Simulation summary

With r2SCAN, we obtain for Rb2PdHg2Cl8 (space group No. 12) (+2.25% shear strain between [010] and [001]) (remark: without LO-TO splitting) a highest Γ-point phonon frequency of 342 cm-1.
With r2SCAN, we obtain for Na2MnI5Br (space group No. 107) (remark: without LO-TO splitting) a highest Γ-point phonon frequency of 250 cm-1.
With HSE06, we obtain for Rh5Ni (space group No. 123) (+2% uniaxial strain along [001], other dimensions held) (remark: without LO-TO splitting) a highest Γ-point phonon frequency of 256 cm-1.
Calculations on SrMg6Al2 (space group No. 123) with PET-OMat-S (machine-learned potential) (remark: without LO-TO splitting) yield a highest Γ-point phonon frequency of 310 cm-1.